Computed values

RbCs₃N₆I₂ in P4 by r2SCAN meta-GGA -> cell volume per atom 29.6 Å³/atom
TiRuCN in Amm2 by BEEF-vdW -> cell volume per atom 10.1 Å³/atom